Simulation summary

Calculations on a Σ5(210) grain boundary in Cu with P for its tight atom, in a 2-fold cell with r2SCAN yield a segregation energy per defect of -0.98 eV, a boundary energy of 0.46 J/m², an excess volume of 0.658 Å and a specific resistance of 0.533 fΩ m².
Calculations on H₃Si-SiH₃ bond activation by insertion of CFCl with ωB97M-V (Psi4) yield an insertion barrier of 26.61 kJ/mol, a reaction energy of -257.10 kJ/mol and a singlet-triplet gap of the attacker of 159.59 kJ/mol.
Calculations on In for Si in plane 1 (site 2, with 3 Co and 4 Si as neighbours) at a contact of amorphous Co0.50Si0.50 on Si, sample 1 with r2SCAN (VASP, unrelaxed, k points: 4, spin orbit: False) yield a segregation energy from the bulk of -0.27 eV and a shift of the electron barrier of 0.02 eV.
With HSE06 + spin-orbit coupling, we obtain for Se substituting for Si in plane 1 (site 3, 2 Ti, 2 Ge and 1 Si neighbors) of the amorphous Ti₀.₅₀(Si,Ge)0.50/Si₀.₅Ge₀.₅ interface (wide sample 3) a segregation energy from the bulk of -2.47 eV and a shift of the electron barrier of 0.006 eV.
With kinetic Monte Carlo on BEEF-vdW (VASP), we obtain for the monolayer Rh/Pt(111) surface with oxygen adsorbed from 1000 L of O₂ at 400 K an oxygen coverage of 0.76 ML.
With r2SCAN (VASP, on a learned potential's structure, cutoff ev: 450, mesh ang: 32), we obtain for a Σ3(112) grain boundary in Cu with S at interstitial site 1, O at interstitial site 2 and substitutional O at the tight site a segregation energy per defect of -0.72 eV.
Calculations on Al for Ge in the film (site 13, with 8 Ti and 1 Si as neighbours) at a contact of amorphous Ti0.50(Si,Ge)0.50 on Si0.5Ge0.5, sample 3 with HSE06 (VASP, unrelaxed, k points: 2) yield a segregation energy from the bulk of -0.12 eV and a shift of the electron barrier of 0.003 eV.
Calculations on the Cu Σ5(210) grain boundary with S at both interstitial site 1 and the loose substitutional site with r2SCAN (VASP, on a learned potential's structure, mesh ang: 32) yield a segregation energy per defect of -1.41 eV.